Simulation summary

DFT (r2SCAN) run on zinc-blende GaAs (F-43m), (331) surface (remark: may be polar) finished: surface energy = 0.98 J/m^2; vs experiment: GaAs (F-43m): surface energy 0.87 J/m² ((110) face, fracture energy, fracture experiments)
r²SCAN+rVV10 run on tetragonal Ba2MgHgP2F2(103) (#115) finished: surface energy = 0.82 J/m^2
DFT (r2SCAN) run on triclinic Cu2SiSe3(1-10) (#1) (remark: may be polar) finished: surface energy = 0.39 J/m^2
DFT-LDA run on monoclinic Na3SbS4(100) (#5) finished: surface energy = 0.30 J/m^2